Computed values

formula, space group, functional, lowest optical phonon frequency at Γ (imaginary shown as negative) [cm⁻¹]
ZrTe, P4/nmm, optB88-vdW, 59.97